Simulation summary

Within DFT-PBEsol, tetragonal indium gold antimonide (In₄AuSb₅) (I-4) (on the lattice of In4GaSb5) is found to have an electronic density of states near the Fermi level (within about 0.2 eV) of 0.469 states/eV per atom.